Computed values

a hydrogen-like model (on r2SCAN's band mass) run on SrCuN (Pnma, #62), V_N (remark: a hydrogen-like estimate) finished: HSE06 energy separation between the deepest anion vacancy level and the nearer band edge = 0.02 eV, donor level below the CBM (HSE06) = 0.02 eV